Simulation summary

Compound	System	Theory	Remark	Result
OH-covered a-SiO2 with 4.1 OH nm⁻²	reaction O-H* + O-Ni(acac)* → (O)2Ni* + Hacac (later ligand exchange; following O-H* + Ni(acac)2 → O-Ni(acac)* + Hacac; the grafted Ni is bonded to one O, one OH and one Si of the surface), cell cross-section 1.45 nm² parallel to the surface	RPBE//r²SCAN+rVV10	r2SCAN+rVV10 missed its lab check on barriers; a second program differs on some of this step's energies; a spin crossing wasn't calculated; a structure isn't fully relaxed; its electronic state is in doubt; one patch of a glass that a learned potential made; the path ends above the lowest product, and the step's own rise may be far lower	energetic span of the reaction path, desorption included (largest rise from any state to a later one) 2.08 eV
α-Al2O3(0001) fluorinated to 5.1 terminal F and 5.1 bridging F per nm²	etch step *AlF2 + *O + HF(g) + HF(g) → *AlF2-F + *O-H + HF(g) (HF splitting its H-F bond over AlF2 and O, with a second HF as the proton's relay), computational cell spanning 1.37 nm² in the surface plane	HSE06-D3(BJ)//r²SCAN+rVV10	not checked against measurements; a barrierless path may exist; a better way to the gas may need less; a higher saddle may lie on the way; other bonds change too; the molecule first splits at other atoms; the saddle covers only a later part of the step	overall reaction barrier, taken as the greatest climb from any state to a later one on the energy profile including desorption 1.12 eV